Within r²SCAN, Pt2BaS3 in P4_12_12 is found to have a bulk over shear modulus of 5.46, a longitudinal sound speed of 3.50 km/s, a transverse sound speed of 1.34 km/s, a mean sound speed of 1.52 km/s, a Debye temperature of 157 K and a minimum lattice thermal conductivity of 0.41 W/(m K).

ordered Ba0.5Sr0.5Mg0.5Zn0.5 in F-43m was studied in r²SCAN, where its wavelength (dip in reflectance) equals 450 nm and its reflectance (dip in reflectance) equals 49 %.

Ca2Ir3PdSn4 in P-4m2 was studied in r²SCAN, where its resistivity times mean free path along worst axis equals 34.7 ×10⁻¹⁶ Ω m².

ordered W0.5Mo0.5TeSe in P3m1 was studied in r2SCAN+rVV10, where its electrons per atom (filled shells, W 5d) equals 5.1, its band centre from the valence band top (filled shells, W 5d) equals -2.91 eV, its electrons per atom (filled shells, Mo 4d) equals 5.3, its band centre from the valence band top (filled shells, Mo 4d) equals -2.82 eV, its electrons per atom (filled shells, Te 5s) equals 1.8 and its band centre from the valence band top (filled shells, Te 5s) equals -11.39 eV.